Computed values

| compound | symmetry | method | result |
|---|---|---|---|
| CsRbCdI4 | P21/m, monoclinic | r²SCAN+rVV10 | electric field gradient (EFG) V_zz at cesium nuclei -2.66 ×10²¹ V/m²; quadrupole asymmetry parameter for cesium 0.76; absolute value of the nuclear quadrupole coupling constant of cesium 0.220 MHz; position of the highest-frequency peak in the cesium NQR spectrum 0.044 MHz; electric field gradient (EFG) V_zz at rubidium nuclei -2.20 ×10²¹ V/m²; quadrupole asymmetry parameter for rubidium 0.32 |
| MoRh2Pt | Ama2, orthorhombic | r²SCAN | electric field gradient (EFG) V_zz at molybdenum nuclei -2.59 ×10²¹ V/m²; quadrupole asymmetry parameter for molybdenum 0.74; absolute value of the nuclear quadrupole coupling constant of molybdenum 1.38 MHz; position of the highest-frequency peak in the molybdenum NQR spectrum 0.381 MHz |
| Na3BN2 | P21/c, monoclinic | r²SCAN | electric field gradient (EFG) V_zz at boron nuclei -3.47 ×10²¹ V/m²; quadrupole asymmetry parameter for boron 0.01; absolute value of the nuclear quadrupole coupling constant of boron 3.40 MHz; position of the highest-frequency peak in the boron NQR spectrum 1.70 MHz |
| PuNi2GeH | Cmcm, orthorhombic | r²SCAN | electric field gradient (EFG) V_zz at nickel nuclei -1.87 ×10²¹ V/m²; quadrupole asymmetry parameter for nickel 0.04; absolute value of the nuclear quadrupole coupling constant of nickel 7.34 MHz; position of the highest-frequency peak in the nickel NQR spectrum 3.67 MHz; electric field gradient (EFG) V_zz at germanium nuclei -2.90 ×10²¹ V/m²; quadrupole asymmetry parameter for germanium 0.15 |